DFT results

Q: What does DFT-HSE06 give for Li2BeSbH (P3m1)?
A: The calculated band gap is 1.24 eV.

Q: What does DFT-HSE06 give for In2Nb3Br9 (C2/m)?
A: The calculated band gap is 1.30 eV.

Task: estimate the DFT-HSE06 result for Ba2SiSe3F2 (Pnma).
Answer: calculated band gap 3.54 eV

Q: What does r2SCAN+rVV10 give for Sr2CuSbI2 (R3m)?
A: The calculated band gap is 1.06 eV.